Calculated properties

compound, space group, case, functional, energy difference ΔE with respect to the unstrained lattice [meV atom⁻¹], uniaxial stress σ (positive in tension) [GPa]
TiCrC2, R-3m, -1.2% uniaxial strain along [0001], PET-OMat-S (machine-learned potential), 1.628, -4.580